Calculated properties

crystal; symmetry; functional; total magnetic moment per atom [Bohr magnetons per atom]
Pd6MnV2; No. 12; r2SCAN meta-GGA; 0.8
NaTmS2O8; P21/m; DFT (PBEsol); 0.2